PBEsol gives tetragonal SiS2 (biaxially strained by +1.6% in the (110) plane, cell otherwise fixed) a calculated energy gap of 3.03 eV.

r²SCAN gives ordered Si0.5Ge0.5 (P-4m2, no. 115) ([100] axis strained uniaxially by +1%) a cell length c of 11.03 Å, a theoretical density of 3.895 g/cc, an average nearest-neighbor distance of 2.393 Å, a shortest Ge nearest-neighbour distance of 2.402 Å, a longest Ge–X distance (X = first-shell neighbor) of 2.444 Å and an average Poisson strain of -0.178 %.

HSE03+SOC gives LiSr2CuO4 (P4/mmm, no. 123) (in the unit cell of LiSr2AgO4) a calculated smallest valence-to-conduction band gap at the same k-point of 2.028 eV.

r²SCAN gives ZrAuAl (P63/mmc) (-1.5% uniaxial strain along [11-20]) (remark: without LO-TO splitting) a highest Γ-point phonon frequency of 342 1/cm.

r²SCAN predicts that Pb5SnSe3Te3 (P3m1, no. 156) (remark: doubtful) has an electron band mass of 0.18 m_e.

HSE06 gives Ta4W (R-3m, no. 166) a cell volume per atom of 17.6 A^3/atom.

HSE06+D3(BJ) predicts that Nb2HgCl6 (C2/m, no. 12) has a formation enthalpy of -1.18 eV/atom.

r²SCAN gives GaSn2 (C2/m, no. 12) a theoretical density of 6.927 g/cc, an average nearest-neighbor distance of 3.038 Å, a unit-cell parameter a of 5.458 Å, a lattice constant b of 3.517 Å, a cell length c of 7.778 Å and a lattice angle β of the conventional cell of 99.49 deg.